| crystal | symmetry | system | functional | remark | result |
|---|---|---|---|---|---|
| CuCo2VTa2 | C2/m | - | MACE-MPA-0 (machine-learned potential) | without LO-TO splitting | top optical phonon 311 cm⁻¹ |
| Ba2CdAl2O6 | C2/m | - | r2SCAN | - | static permittivity 18.1 |
| YLaPdCu | F-43m | - | SevenNet-0 (machine-learned potential) | - | bulk modulus 68 GPa |
| AlMn | Pm-3m | under biaxial strain of -0.8% in the (110) plane | MACE-MPA-0 (machine-learned potential) | without LO-TO splitting | top optical phonon 277 cm⁻¹ |
| SnSe | P3m1 | +2.4% biaxial strain in the (0001) plane, other dimensions held | r2SCAN+rVV10 | - | mean distance to the nearest neighbour 2.768 Å; shortest distance from Sn to its first shell of neighbours 2.768 Å; longest distance from Sn to its first shell of neighbours 2.768 Å |
| SO2 | P42/mbc | - | HSE06+D3(BJ) | - | calculated band gap 5.92 eV |
| ordered Sc0.5In0.5WN3 | Pm | under biaxial strain of -1% in the (100) plane | HSE06 | - | calculated smallest direct gap 2.602 eV; energy relative to the unstrained cell 2.046 meV/atom; mean in-plane stress, positive in tension -2.331 GPa |
| ordered GaP0.75Sb0.25 | I-42m | - | PBEsol | - | volume 22.0 Å³ per atom |
| ZnRhZrMg | F-43m | - | r2SCAN | - | energy of formation -0.50 eV per atom |
| Zn5CdS4Se2 | P3m1 | strained +2.25% in shear between [0001] and [11-20] | PBEsol | without LO-TO splitting | top optical phonon 338 cm⁻¹ |
| SnHgAu2SeTe3 | Cm | - | vdW-DF3-opt2 | doubtful: the cells may differ in a second way, such as a distortion that only some of them made, so their differences needn't come from the stated change | density of states within about 0.2 eV of the Fermi level 0.102 states/eV per atom |
| SiSe2 | I-42d | - | r2SCAN | - | shear modulus (Hill average) 17.37 GPa; Young's modulus (Hill average) 42.23 GPa; elastic constant C11 48.42 GPa; elastic constant C12 -1.23 GPa; elastic constant C13 23.81 GPa; elastic constant C33 43.25 GPa |
| ordered GaP0.2Sb0.8 | I-4 | - | B3PW91 | - | calculated smallest direct gap 1.269 eV |
| LaTiPd2Zn | I-4m2 | - | PBEsol | - | bulk modulus 107 GPa |
| ZrBi2BaO6 | R-3 | - | MACE-MPA-0 (machine-learned potential) | - | elastic constant C44 29.45 GPa; Poisson's ratio (Hill average) 0.293; longitudinal speed of sound in a polycrystal 3.809 km/s; transverse speed of sound in a polycrystal 2.061 km/s; elastic Debye temperature 260.6 K |
| AgAcOS | P4/nmm | at the lattice parameters of AcAgOSe | r2SCAN | without LO-TO splitting | top optical phonon 432 cm⁻¹ |